Formula; Space group; Case; Functional; Remark; Result
wurtzite zinc oxide; P6₃mc, No. 186; Hᵢ center, q = +1, w/o free-carrier scattering, directional avg.; r2SCAN + T-matrix and Boltzmann transport; "this method missed its lab check on dopants that give free carriers; the defect's scattering is probably a little low; rough, as an atom is too loosely held to be harmonic"; "threshold defect concentration (10% decrease in lattice thermal conductivity κ_lat, 300 K) 8.1e+18 cm^-3; threshold defect concentration (50% decrease in lattice thermal conductivity κ_lat, 300 K) 1.7e+20 cm^-3"
hexagonal gallium nitride; -; Na_Ga center, q = -2, w/o free-carrier scattering, directional avg.; PBEsol (partly with r2SCAN force constants) + T-matrix and Boltzmann transport; "the same calculation in r2SCAN missed its lab check on dopants that give free carriers; the defect's scattering is probably a little low"; "threshold defect concentration (10% decrease in lattice thermal conductivity κ_lat, 300 K) 1.1e+19 cm^-3; threshold defect concentration (50% decrease in lattice thermal conductivity κ_lat, 300 K) 1.4e+20 cm^-3"
zinc-blende AlAs; F-43m; C on Al's site, neutral, 1 unpaired electron; PBEsol (partly with r2SCAN force constants) + T-matrix and Boltzmann transport; "the same calculation in r2SCAN missed its lab check; leaves out scattering by the defect's spin or reorientation; the change in the bonds probably reaches beyond the atoms calculated; from a small supercell, whose images affect the defect strongly"; "threshold defect concentration (10% decrease in lattice thermal conductivity κ_lat, 300 K) 1.6e+19 cm^-3; threshold defect concentration (50% decrease in lattice thermal conductivity κ_lat, 300 K) 2.3e+20 cm^-3"
3C-gallium phosphide; -; Ge_P center, q = -1, no scattering by free electrons or holes; r2SCAN + T-matrix and Boltzmann transport; "this method missed its lab check on dopants that give free carriers; the defect's scattering is probably a little low"; "threshold defect concentration (10% decrease in lattice thermal conductivity κ_lat, 300 K) 9.3e+18 cm^-3; threshold defect concentration (50% decrease in lattice thermal conductivity κ_lat, 300 K) 1.7e+20 cm^-3"
C (carbon); Fd3̄m, No. 227; Wᵢ center, charge-neutral; HSE06 (partly with r2SCAN force constants) + T-matrix and Boltzmann transport; "the same calculation in r2SCAN missed its lab check; from a small supercell, whose images affect the defect strongly"; "threshold defect concentration (10% decrease in lattice thermal conductivity κ_lat, 300 K) 6.7e+17 cm^-3; threshold defect concentration (50% decrease in lattice thermal conductivity κ_lat, 300 K) 1.1e+19 cm^-3"
zinc-blende aluminum phosphide; -; B_P center, q = -2, no scattering by free electrons or holes; r2SCAN + T-matrix and Boltzmann transport; "this method missed its lab check on dopants that give free carriers; the defect's scattering is probably a little low"; "threshold defect concentration (10% decrease in lattice thermal conductivity κ_lat, 300 K) 3.2e+19 cm^-3; threshold defect concentration (50% decrease in lattice thermal conductivity κ_lat, 300 K) 5.5e+20 cm^-3"
bixbyite indium oxide; -; P_O center, +1 charge state, P displaced from the lattice site on relaxation, without phonon–carrier scattering; r2SCAN + T-matrix and Boltzmann transport; "this method missed its lab check on dopants that give free carriers; the defect's scattering is probably a little low"; "threshold defect concentration (10% decrease in lattice thermal conductivity κ_lat, 300 K) 2.8e+19 cm^-3; threshold defect concentration (50% decrease in lattice thermal conductivity κ_lat, 300 K) 5.2e+20 cm^-3"
B1 magnesium oxide; -; Zn_Mg center, charge-neutral; PBEsol (partly with r2SCAN force constants) + T-matrix and Boltzmann transport; the same calculation in r2SCAN missed its lab check; threshold defect concentration (10% decrease in lattice thermal conductivity κ_lat, 300 K) 5.4e+19 cm^-3
4H-silicon carbide; -; Fᵢ center, 4H polytype, -1 charge state, free-carrier scattering neglected, directionally averaged; PBEsol (partly with r2SCAN force constants) + T-matrix and Boltzmann transport; "the same calculation in r2SCAN missed its lab check on dopants that give free carriers; the defect's scattering is probably a little low; from a small supercell, whose images affect the defect strongly"; "threshold defect concentration (10% decrease in lattice thermal conductivity κ_lat, 300 K) 1.9e+19 cm^-3; threshold defect concentration (50% decrease in lattice thermal conductivity κ_lat, 300 K) 2.8e+20 cm^-3"
diamond-cubic Ge; Fd-3m; interstitial Si, charge +2, no free-carrier scattering; r2SCAN + T-matrix and Boltzmann transport; this method missed its lab check on dopants that give free carriers; "threshold defect concentration (10% decrease in lattice thermal conductivity κ_lat, 300 K) 1.5e+19 cm^-3; threshold defect concentration (50% decrease in lattice thermal conductivity κ_lat, 300 K) 3.7e+20 cm^-3"
alpha-alumina; -; Br_O center, q = +1, w/o free-carrier scattering, directional avg.; HSE06 (partly with r2SCAN force constants) + T-matrix and Boltzmann transport; "the same calculation in r2SCAN missed its lab check on dopants that give free carriers; the defect's scattering is probably a little low"; "threshold defect concentration (10% decrease in lattice thermal conductivity κ_lat, 300 K) 2.5e+19 cm^-3; threshold defect concentration (50% decrease in lattice thermal conductivity κ_lat, 300 K) 4.1e+20 cm^-3"
wurtzite aluminum nitride; -; Fe_Al center, charge state +1, 4 unpaired electrons, free-carrier scattering neglected, directionally averaged; HSE06 (partly with r2SCAN force constants) + T-matrix and Boltzmann transport; "the same calculation in r2SCAN missed its lab check on dopants that give free carriers; the defect's scattering is probably a little low; leaves out scattering by the defect's spin or reorientation"; "threshold defect concentration (10% decrease in lattice thermal conductivity κ_lat, 300 K) 6e+18 cm^-3; threshold defect concentration (50% decrease in lattice thermal conductivity κ_lat, 300 K) 8.6e+19 cm^-3"
diamond cubic Si; Fd-3m; Li on Si's site, charge -1, 2 unpaired electrons, no free-carrier scattering; HSE06 (partly with r2SCAN force constants) + T-matrix and Boltzmann transport; "the same calculation in r2SCAN missed its lab check on dopants that give free carriers; leaves out scattering by the defect's spin or reorientation; rough, as its electronic state depends on the k-points; rough, as an atom is too loosely held to be harmonic"; "threshold defect concentration (10% decrease in lattice thermal conductivity κ_lat, 300 K) 9.7e+17 cm^-3; threshold defect concentration (50% decrease in lattice thermal conductivity κ_lat, 300 K) 2e+19 cm^-3"
zinc-blende boron phosphide; F4̄3m, No. 216; Crᵢ center, charge-neutral; r2SCAN + T-matrix and Boltzmann transport; this method missed its lab check; "threshold defect concentration (10% decrease in lattice thermal conductivity κ_lat, 300 K) 3.1e+18 cm^-3; threshold defect concentration (50% decrease in lattice thermal conductivity κ_lat, 300 K) 4.5e+19 cm^-3"
zinc-blende gallium arsenide; F4̄3m, No. 216; Er_Ga center, charge-neutral; PBEsol (partly with r2SCAN force constants) + T-matrix and Boltzmann transport; "the same calculation in r2SCAN missed its lab check; from a small supercell, whose images affect the defect strongly"; "threshold defect concentration (10% decrease in lattice thermal conductivity κ_lat, 300 K) 2.8e+18 cm^-3; threshold defect concentration (50% decrease in lattice thermal conductivity κ_lat, 300 K) 8e+19 cm^-3"
zinc-blende indium arsenide; -; S_As center, q = +1, no scattering by free electrons or holes; HSE06 (partly with r2SCAN force constants) + T-matrix and Boltzmann transport; "the same calculation in r2SCAN missed its lab check on dopants that give free carriers; the defect's scattering is probably a little low"; "threshold defect concentration (10% decrease in lattice thermal conductivity κ_lat, 300 K) 5.7e+19 cm^-3; threshold defect concentration (50% decrease in lattice thermal conductivity κ_lat, 300 K) 9.9e+20 cm^-3"